DFT results

We ran HSE06 on r2SCAN+rVV10 geometries on the polar Pca2₁ phase of HfO2 with 3.12 cat.% Y and F on 1.56% of anion sites (zero stress, one Hf31YO63F SQS supercell, best unconstrained minimum-energy path found for switching 32 f.u.) and found that its computed E_gap (at the transition state) is 6.14 eV. We ran HSE on w-Al0.67Sc0.33N:(Hf,C) with Hf substituting 4.17% of cations and C substituting 4.17% of anions (no applied stress, one SQS realization with cell contents Al30Sc16Hf2C2N46) (remark: this method missed its lab check) and found that its computed E_gap (counting any defect levels) is 3.38 eV.